Simulation summary

compound & symmetry & system & method & remark & result \\
\hline
Sr5Bi3 & P63/mcm & - & SG4 & - & DOS within ~0.4 eV of E$_F$ 0.328 states/eV per atom \\
InAlTe3 & P21/c & - & DFT-r2SCAN & - & atomic volume 35 Å3/atom \\
LiC$_2$HO$_2$(110) surface & P$\bar{1}$ & 8.9 Å thick layer & vdW-DF-C09 & - & electron affinity χ 3.9 eV \\
NiRh$_3$La$_2$ & R$\bar{3}$m & Ag on the Rh site, substitution level 1/12 & optB88-vdW & doubtful: it includes the strain energy of another functional's geometry & energy of substitution 1.0 eV \\
Pt$_2$VMoSe$_8$ & P2 & - & vdW-DF-cx & - & DOS within ~0.4 eV of E$_F$ 0.386 states/eV per atom; DOS spin polarization near E$_F$ -11.44 %; largest single-site spin moment (m$_{max}$) 1.082 Bohr magnetons \\
Ba3Hf2MoO9 & P-3m1 & neutral O vacancy (next to 1 Hf and 1 Mo), 30-atom cell & DFT-r2SCAN & - & mean outward NN displacement Δr around the defect 0.039 Å; maximum displacement of a host atom from its unrelaxed position 0.178 Å \\
ZrNiBi & F-43m & - & DFT (LDA) & - & atomic volume 19 Å3/atom \\
Pd$_{12}$Sc$_3$Sb & P4/mmm & neutral Sb on the Pd site (site 2 of 5), 32-site supercell, all Δμ = 0 relative to the elemental phases & vdW-DF3-opt2 & doubtful: it includes the strain energy of another functional's geometry & defect formation energy 2.1 eV \\
Sb2STe2 & Pm & sheet, 2 layers & rVV10 & - & electron effective mass m* 0.11 m₀ \\
SiSn & Pnnm & - & DFT-r2SCAN & - & atomic volume 27 Å3/atom \\
GaFe$_2$Si & P4/mmm & - & BEEF-vdW & - & DOS within ~0.4 eV of E$_F$ 0.856 states/eV per atom; DOS spin polarization near E$_F$ -2.18 %; largest single-site spin moment (m$_{max}$) 0.018 Bohr magnetons \\
In$_2$B$_2$As$_3$Sb & Cm & - & DFT-HSE06 & doubtful: it includes the strain energy of another functional's geometry & formation energy 0.1 eV atom⁻¹ \\
V4Rh & C2/m & (010) surface, 6.2 Å film & DFT-HSE06 & - & work function Φ 4.6 eV \\
Bi$_4$CuTe$_7$ & P$\bar{3}$m1 & Ti on the Bi site (site 2 of 2), substitution level 1/12 & HSE06+D3(BJ) & - & DOS within ~0.4 eV of E$_F$ 0.307 states/eV per atom \\
PdCuSn & I4/mmm & - & PET-MAD-S 1.6 (machine-learned potential) & - & lowest ω$_{opt}$(Γ) (< 0 if imaginary) 75.17 cm-1 \\
güggenite (Cu$_2$MgO$_3$) & - & Na on the Cu site, 25% Na-doped & r2SCAN+D3(BJ) & - & DOS within ~0.4 eV of E$_F$ 0.297 states/eV per atom \\
Ce$_2$Si$_7$ & Cmmm & - & HSEsol & - & DOS within ~0.4 eV of E$_F$ 0.552 states/eV per atom \\
W5Mo3 & R32 & (10-10) surface, 10.2 Å film & HISS & - & calculated E$_g$ 0.0 eV \\
CaIrO3-type MgGeO$_3$ & - & Co on the Ge site, substitution level 1/6 & r2SCAN+rVV10 & - & net spin magnetic moment per cell 1 Bohr magnetons; largest single-site spin moment (m$_{max}$) 0.817 Bohr magnetons \\
AlB3As4 & R3m & (11-20) surface, 8.7 Å film & DFT-HSE06 & doubtful: this k-mesh is coarse for a metal & electron affinity χ 4.4 eV \\
Zn$_5$CdS$_3$Se$_3$ & Cm & - & DFT-r2SCAN & - & a-axis lattice constant 14.70 Å; lattice constant b 3.953 Å; c-axis lattice parameter 9.463 Å \\
Y6RhZn & C2/m & Ga substituting for Zn, 1 in 4 & DFT-HSE06 & - & energy of substitution -0.5 eV \\
SnIn$_2$MgO$_6$ & R3 & neutral Sn-site vacancy, 40-atom supercell & DFT-r2SCAN & - & mean outward NN displacement Δr around the defect 0.226 Å; maximum displacement of a host atom from its unrelaxed position 0.262 Å \\
SnZrCa$_2$N$_4$ & P2/m & - & GAM & - & calculated E$_g$ 1.1 eV \\
In$_3$Sc$_4$YN$_8$ & C2/m & O on the N site (next to 2 In, 2 Sc and 2 Y), substitution level 1/16 & MS0 & doubtful: it includes the strain energy of another functional's geometry & energy of substitution -2.5 eV \\
Cu$_8$AgPt$_3$ & - & (001)-oriented film, ~13 Å slab cut parallel to {111} of the cubic parent structure, with Ir occupying the outermost Cu sites & DFT-PBEsol & doubtful: the cells may differ in a second way, such as a distortion that only some of them made, so their differences needn't come from the stated change & DOS within ~0.2 eV of E$_F$ 0.702 states/eV per atom \\
Ti$_3$NSe & Cmcm & Br on the Se site, substitution level 1/6 & DFT-r2SCAN & - & a-axis lattice constant 3.239 Å; lattice constant b 10.64 Å; c-axis lattice parameter 7.834 Å; mean dopant–neighbour distance over the 8 closest atoms 2.691 Å; ΔV$_{atom}$/V$_{atom}$ 0.709 % \\
face-centered cubic Ir & - & - & r2SCAN+SOC & - & DOS within ~0.4 eV of E$_F$ 0.891 states/eV per atom \\
InSb$_2$O$_4$Br & P4/mmm & neutral Br-site vacancy, 32-atom supercell & TM & doubtful & net spin magnetic moment per cell 0.000 Bohr magnetons; largest single-site spin moment (m$_{max}$) 0.000 Bohr magnetons \\
Al$_4$Ga$_3$MgSr$_2$ & C222 & Si on the Ga site (5-fold site), substitution level 1/9 & HSE12s & - & DOS within ~0.4 eV of E$_F$ 0.236 states/eV per atom \\
ZnAuMg$_2$Ba & I4mm & neutral Ba on the Mg site, 25-site supercell, all Δμ = 0 relative to the elemental phases & DFT-r2SCAN & - & defect formation energy 0.7 eV \\
Ta3Mo2Rh & P4/mmm & (101) surface, 9.1 Å film & DFT-PBEsol & - & DOS within ~0.2 eV of E$_F$ 0.894 states/eV per atom \\